Computed values

With GGA-PBEsol, we obtain for antipolar orthorhombic (Pbca) ZrO2 doped with 3.12 cat.% Sr, charge-compensated by oxygen vacancies on 1.56% of the O sites (clamped to the polar phase's (001) plane at +3% biaxial strain, in its own lowest orientation, one quasi-random Zr31SrO63 cell) (remark: not checked against measurements) a shortest edge of the pseudocubic cell of 4.912 Å, a middle edge of the pseudocubic cell of 5.207 Å and a longest edge of the pseudocubic cell of 5.425 Å. With HSE06 + one-dimensional multiphonon theory, we obtain for Cr_Ga in wurtzite GaN (space group P63mc, #186) (net spin 3 μB at charge 0 and 4 μB at charge -1) (remark: such values missed their lab check badly, and real capture can be far faster) a direct multiphonon capture cross-section at 300 K (electron capture at charge 0) of 1.4e-17 cm², a direct multiphonon capture cross-section at 150 K (electron capture at charge 0) of 1.1e-17 cm², a direct multiphonon capture cross-section at 450 K (electron capture at charge 0) of 1.9e-17 cm², a direct multiphonon capture coefficient at 300 K (electron capture at charge 0) of 3.7e-10 cm³/s and an activation energy of the capture cross-section near 300 K (electron capture at charge 0) of 0.02 eV. Calculations on Al0.75Sc0.25N in the flat-layer P6_3/mmc-type hexagonal structure (planarity imposed), 8.33% of cation sites occupied by La (clamped to the wurtzite phase's (0001) plane at +2% biaxial strain, one quasi-random Al32Sc12La4N48 cell) with r2SCAN+rVV10 yield an effective coordination number of N of 3.5 and a mean bond length of N of 1.941 Å. With ωB97M-V/SMD//B3LYP-D4, we obtain for the Ge–F cleavage reaction of Ge(OH)3-F with OH⁻ in water (3 further explicit waters, etchant at 1 mol/L, associative path) (remark: this method missed its lab check) a Gibbs energy of the reactant complex relative to the separated reactants (25 °C) of -18.2 kJ/mol, a Gibbs energy of the first transition state relative to the separated reactants (Ge-O forms and 2 H transfers, 25 °C) of 7.4 kJ/mol, a Gibbs energy of the intermediate relative to the separated reactants (adduct, 25 °C) of -53.7 kJ/mol, a Gibbs energy of the second transition state relative to the separated reactants (Ge-F breaks, 25 °C) of -34.1 kJ/mol and a Gibbs energy of the product complex relative to the separated reactants (25 °C) of -47.2 kJ/mol. With RPBE, we obtain for 6-atom Ta cluster on the W(110) surface (lowest form found, unreacted with the surface) (remark: the same calculation in r2SCAN+rVV10 missed its lab check) a binding energy per atom against isolated adatoms (positive if bound) of 0.54 eV, an energy to detach one atom as an isolated adatom of 0.90 eV, an energy per atom relative to the bulk metal of 0.25 eV, a binding energy per atom against free atoms (positive if bound) of 7.22 eV, an energy to split into adsorbed clusters of 4 and 2 atoms of 0.99 eV and an energy to split into adsorbed clusters of 3 and 3 atoms of 1.07 eV. With HSE06 at r2SCAN's lattice, we obtain for a N_O-Si_Ga pair in InGaZnO4 (space group P2/m, #10) (Ga and Zn ordered in rows, charge 0, C1 symmetry) a mean distance from Si to 3 O neighbours (for the defect's Si) of 1.676 Å and a bond length N-Si (at the defect) of 1.704 Å. Calculations on an O atom (bonded to 2 Ga and 1 Zn; 3.08 Å from the defect) at interstitial H (charge -1; as H on metal; nearest metals Zn at 1.7 Å, Zn at 2.0 Å, Zn at 2.2 Å, Zn at 3.0 Å and Ga at 3.2 Å) in amorphous ternary oxide containing gallium and zinc in a mole ratio of 1 to 5 with r²SCAN (remark: not checked against measurements; a learned potential made the glass; usually not the lowest form at this charge; without the cell's charged background, about 0.2 eV higher per unit of positive charge; with the core hole its sign may differ) yield an initial-state O 1s binding-energy shift (relative to its element's mean in the defect-free film) of 0.16 eV and an initial-state O 1s binding-energy shift (relative to the same atom without the defect) of -0.04 eV. With transition-state theory on rev-vdW-DF2//r2SCAN+rVV10, we obtain for the reaction O-H* + Hf(MeCp)2Me(OMe) → O-Hf(MeCp)2Me* + MeOH (Hf(MeCp)2Me(OMe) = methoxo(methyl)bis(methylcyclopentadienyl)hafnium) on β-Si3N4(0001) surface with OH and NH densities of 6.0 and 6.0 nm⁻², respectively (1.50 nm² cell, gas at 10 Pa) (remark: this method missed its lab check on sticking probabilities; the slab has a lower form) a log10 of the rate constant of the reaction from the adsorbed state in s⁻¹ (250 °C) of 3.2. With GGA-PBEsol, we obtain for Li/Sc co-substituted wurtzite ZnO with cation-site fractions of 8.33% Li and 8.33% Sc (stress-free, one quasi-random Zn40Li4Sc4O48 cell, single domain) (remark: not checked against measurements) a piezoelectric constant e33 of 1.20 C/m², a piezoelectric constant e31 of -0.67 C/m², a piezoelectric constant e15 of -0.43 C/m² and a piezoelectric constant e31,f of a clamped film of -1.39 C/m². Calculations on F2 adsorbed on monolayer MoS2 (freestanding) (coverage 0.72 per nm², intact) with rev-vdW-DF2//r2SCAN+rVV10 (remark: not checked against measurements; at best metastable, as a reacted form is lower in r2SCAN+rVV10) yield an adsorption energy (negative if bound) of -0.10 eV. With RPBE, we obtain for a supported Ti_5 cluster on bare θ-TaN(0001), Ta-terminated (lowest form found, unreacted with the surface) (remark: the same calculation in r2SCAN+rVV10 missed its lab check; a cluster changed between flat and heaped in this method) a binding energy per atom against isolated adatoms (positive if bound) of 0.04 eV, an energy to detach one atom as an isolated adatom of 0.13 eV, an energy per atom relative to the bulk metal of -0.09 eV, a binding energy per atom against free atoms (positive if bound) of 4.90 eV and an energy to split into adsorbed clusters of 3 and 2 atoms of 0.10 eV. With ωB97X-D3(BJ), we obtain for gaseous Mg(NH2)2 (name: diamidomagnesium) a Mg-N distance (center to ligand) of 1.891 Å and a N-Mg-N angle of 180 degrees. Calculations on oxygen vacancy near the a-ZrO2/a-Al2O3 interface (3.1 Å into the amorphous Al2O3 from interface 2, at a site bonded to 3 Al) with TASK (remark: one site in one model; the defect moves or rebonds away from this site; not converged with the cell's size; a lower structure may be missing; the same calculation in HSE06 missed its lab check) yield a transition level above valence band of amorphous ZrO2 (+2/0) of 4.06 eV. With DFT-LDA, we obtain for rutile-structured TiO2 with 1 magnesium substituted for titanium and 1 missing oxygen atom per 8 formula units (lowest arrangement found, (001) film at -2% biaxial strain, space group Cm, the ideal rutile cell's axes a ≤ b) (remark: the same calculation in r2SCAN+rVV10 missed its lab check; the cell is polar, so this may be a frozen ferroelectric's response; r2SCAN+rVV10 missed a lab check of how strain shifts anatase's soft mode; undoped rutile TiO2 comes out much too soft) a soft-mode frequency along a of 49 cm-1, a soft-mode frequency along b of 49 cm-1, a soft-mode frequency along c of 131 cm-1, a soft-mode share of the ionic permittivity along a of 0.13, a soft-mode share of the ionic permittivity along b of 0.13 and a soft-mode share of the ionic permittivity along c of 0.46. With transition-state theory on r2SCAN+rVV10, we obtain for bis(ethylcyclopentadienyl)ruthenium adsorbed on a full inhibitor layer of benzotriazole (bound by benzotriazole → C6H4N3* + ½ H2; 4.7 per nm²) on bare Cu(111) (1.48 nm² cell, gas at 10 Pa) (remark: not checked against measurements; with estimated vibrations) a log10 of the equilibrium fractional coverage by the intact molecule, ignoring reactions (250 °C) of -9.3. With ωB97M-V without VV10//ωB97X-D3(BJ), we obtain for gaseous SbHF2 (name: difluorohydridoantimony) a dipole moment of 3.30 D.